{"formula": "non-crystalline HfO2 with 6.7 surface OH groups per square nanometer", "case": "reaction O-[C4H12NSi]* + Hf(MeCp)2Me2 → O-Hf(MeCp)2Me* + [C4H12NSi]Me (Hf(MeCp)2Me2 = dimethylbis(methylcyclopentadienyl)hafnium) at a full inhibitor layer of bis(dimethylamino)dimethylsilane (bound by SiMe2(NMe2)2 + H* → SiC4H12N* + C2H7N; 1.7 per nm²), in-plane cell area 1.19 nm², pressure of the gas 10 Pa", "xc": "transition-state theory on rev-vdW-DF2//r2SCAN+rVV10", "remark": "not checked against measurements; crowded by its periodic images; from a constrained structure, not a true saddle; one patch of a glass that a learned potential made; other bonds change too; with estimated vibrations", "log10 of the first-order rate constant for reaction of the adsorbed species, in s⁻¹, at 250 °C": -24.2}
{"formula": "non-crystalline SiO2 with 4.1 surface OH groups per square nanometer", "case": "reaction Ru(PhEt)(Et-chd) → Ru(PhEt)* + Et-chd (Ru(PhEt)(Et-chd) = (1-ethyl-1,4-cyclohexadiene)(ethylbenzene)ruthenium) at a full inhibitor layer of bis(dimethylamino)dimethylsilane (bound by SiMe2(NMe2)2 + H* → SiC4H12N* + C2H7N; 2.1 per nm²), less one molecule per cell,, in-plane cell area 1.45 nm², pressure of the gas 10 Pa", "xc": "transition-state theory on HSE06-D3(BJ)//r2SCAN+rVV10", "remark": "not checked against measurements; from a constrained structure, not a true saddle; one patch of a glass that a learned potential made; the constraint may raise the top; the products lie above the transition state; the reference layer relaxed to a lower form; the slab has a lower form; with estimated vibrations", "log10 of the first-order rate constant for reaction of the adsorbed species, in s⁻¹, at 250 °C": -17.4}